| Formula | Space group | System | Theory | Result |
|---|---|---|---|---|
| Bi₄In₂S₉ | P-3c1 | - | r²SCAN+rVV10 | bulk modulus B0 73 GPa |
| CuZr₂N₂Se₂ | P2/m | (001) facet | DFT (PBEsol) | workfunction 5.68 eV |
| Au₃TaSe₄ | P-43m | - | r²SCAN+rVV10 | net spin moment 0.00 Bohr magnetons per atom |
| Ni₁₁Pt₂₀Cu₄Au₄Zn₃ | C2/m | - | DFT (r2SCAN) | formation energy from the elements -0.18 eV/atom |
| Pb₃LaMo₄O₁₅N | P1 | - | hybrid DFT (HSE06) | theoretical band gap including spin-orbit coupling 3.19 eV |
| Zr₄O₃ | R-3m | - | DFT (PBEsol) | modulus of elasticity in shear 69 GPa; Young modulus 180 GPa |
| Sr₃Ru₂O₉ | R-3m | (0001) facet | DFT (r2SCAN) | E_surf 0.63 J/m² |
| Ni₄MnRe₂As₄TeO₂₆ | P-1 | - | r²SCAN+U+rVV10 | bulk modulus B0 99 GPa |